{"formula": "Fd-3m La2Hf2O7(110) on Fd-3m La2Zr2O7(110)", "xc": "r2SCAN+rVV10", "ideal work of separation (W_sep) [J/m^2]": 2.84, "shortest film–substrate distance [angstrom]": 2.08, "interface dipole [eV]": 0.146}
{"formula": "cubic Ni(111) covered by hexagonal Mg(0001)", "xc": "r2SCAN+rVV10", "ideal work of separation (W_sep) [J/m^2]": 2.86, "shortest film–substrate distance [angstrom]": 2.43, "work function difference (Mg minus Ni) [eV]": -1.10}
{"formula": "Ir1 Zn1 Zr2", "sg": "Fm3̄m, #225", "xc": "r2SCAN meta-GGA", "heat of formation [eV per atom]": -0.56}
{"formula": "1L-WSeS/1L-PtTe₂", "xc": "r2SCAN+rVV10", "interlayer binding energy [meV/Å^2]": 15.8, "van der Waals gap [angstrom]": 3.58, "interface dipole [eV]": 0.0846}
{"formula": "orthorhombic AlGaN₂(010) [wurtzite (10-10)] on top of monoclinic BaBiO₃(001)", "xc": "r2SCAN+rVV10 with HSE06 band edges", "E_v(AlGaN₂) - E_v(BaBiO₃) [eV]": -0.810, "E_c(AlGaN₂) - E_c(BaBiO₃) [eV]": 2.99}
{"formula": "trigonal SrMg₂Sb₂(0001) on top of cubic GaAs(100), fit 4", "xc": "r2SCAN+rVV10 with HSE06 band edges", "E_v(SrMg₂Sb₂) - E_v(GaAs) [eV]": -0.233, "E_c(SrMg₂Sb₂) - E_c(GaAs) [eV]": -0.244}
{"formula": "orthorhombic InVO₄(001) covered by hexagonal Zr₅Al₃C(101̄0)", "xc": "r2SCAN+rVV10 with HSE06 band edges", "remark": "this method failed a lab check: a barrier's change between two metals on one substrate", "n-SBH [eV]": 0.619, "p-SBH [eV]": 4.03}
{"formula": "hexagonal Li₃As(0001) covered by cubic TiN(100)", "xc": "r2SCAN+rVV10", "remark": "this method failed a lab check: work of separation", "ideal work of separation (W_sep) [J/m^2]": 0.839}